Computed values

non-crystalline Y2Si2O7, reaction Si-O + H2O → Si-OH + H-O of one molecule with one Si-O bond, at a representative 1.64 Å Si–O bond, with the attacked Si coordinated by 4 O, and the leaving O by 1 Si and 2 Y at 97° and 124° to that bond / PBE0-D3(BJ) on r2SCAN+rVV10 geometries (remark: the same calculation in r2SCAN+rVV10 missed its lab check on reaction energies; a learned potential made the glass; other bonds change too; the search is unsure in glasses with a metal) / E(product) − E(empty glass) − E(free molecule) 0.44 eV
amorphous HfO2 with 6.7 OH/nm², reaction C6H11O* + H2 → C6H12O + H* at a full inhibitor layer of 3-hexyne (bound by hexyne + H* → C6H11*; 2.5 per nm²), 1.19 nm² supercell / r2SCAN+rVV10 (remark: this method missed its lab check on layers' densities and losses; one patch of a glass that a learned potential made; the reference surface relaxed to a lower form) / reaction energy to the adsorbed products, relative to the separated reactants 1.11 eV / net reaction energy with reactants and products at infinite separation 2.27 eV / gaseous product desorption energy 1.16 eV
the reaction MoF6* → MoF5* + F* on Mo(110) / RPBE//rev-vdW-DF2 (remark: this method puts whole depositions too far uphill; an adsorbed state has a lower form, perhaps behind a barrier) / reaction energy for separately adsorbed reactants and products -1.62 eV
surface reaction CCHCHC_ads → CHCHC_ads + C_ads over Ir(111) / rev-vdW-DF2 (remark: not checked against measurements) / reaction energy for separately adsorbed reactants and products 0.53 eV
splitting of surface-bound SiI3OC(CH3)(CHC(CH3)(O)) into acac* and SiI3* on the Co/Si-terminated (100) facet of CoSi, acac: acetylacetonate / r2SCAN+rVV10//rev-vdW-DF2 (remark: not checked against measurements; a lower, chelated state may have been missed; the slab's lower magnetic state isn't used) / reaction energy for separately adsorbed reactants and products -1.28 eV
conversion of the ring species cyclo[C(CH)CCCCHCH]* to cyclo[C(C)CCCCHCH]* with release of H* onto Ru(10-15) / r2SCAN+rVV10//rev-vdW-DF2 (remark: not checked against measurements) / reaction energy for separately adsorbed reactants and products -0.14 eV
hydroxylated m-ZrO2(-111) with 4.5 bridging OH/nm², reaction MoCl5 → MoCl4* + Cl* at a full inhibitor layer of butylphosphonic acid (bound by BuPO3H2 + OH* → PC4H10O3* + H2O; 4.5 per nm²), less one molecule per cell,, 1.33 nm² supercell / optB88-vdW//r2SCAN+rVV10 (remark: not checked against measurements; a product has no bond to the surface, and might desorb; a surface atom is drawn up, over an unknown barrier; the reference layer relaxed to a lower form) / reaction energy to the adsorbed products, relative to the separated reactants -1.66 eV
formation of adsorbed molybdenum and chlorine atoms from adsorbed MoCl on silicon-terminated hexagonal MoSi2(10-11) / r2SCAN+rVV10//rev-vdW-DF2 (remark: this method puts whole depositions too far uphill) / reaction energy for separately adsorbed reactants and products 0.94 eV
loss of the cyclo-CCHCHCHCH ligand from Rh(cyclo-CCHCHCHCH)(CH2CHCHCH2)* to the Rh(211) surface, leaving Rh(CH2CHCHCH2)* / rev-vdW-DF2 (remark: this method puts whole depositions too far uphill) / reaction energy for separately adsorbed reactants and products -0.09 eV
amorphous InGaZnO4 with 6.9 OH per nm², reaction HfCl4 → HfCl3* + Cl* at a full inhibitor layer of aniline (bound by aniline + OH* → C6H6N* + H2O; 4.3 per nm²), 1.16 nm² cell / r2SCAN+rVV10 (remark: not checked against measurements; one patch of a glass that a learned potential made; the slab has a lower form) / reaction energy to the adsorbed products, relative to the separated reactants 0.12 eV
clean W(110), reaction Hf(NMe2)4 → C8H23HfN4* + H* (by C-H scission; Hf(NMe2)4 = tetrakis(dimethylamido)hafnium) at a full inhibitor layer of methanethiol (bound by MeSH → CH3S* + ½ H2; 8.1 per nm²), 1.48 nm² supercell / rev-vdW-DF2//r2SCAN+rVV10 (remark: not checked against measurements; a product has no bond to the surface, and might desorb) / reaction energy to the adsorbed products, relative to the separated reactants 1.26 eV
SiF3_ad → SiF2_ad + F_ad on δ-Ni2Si (100) (Ni-terminated, axes b < a < c) / RPBE//rev-vdW-DF2 (remark: not checked against measurements) / reaction energy for separately adsorbed reactants and products 0.64 eV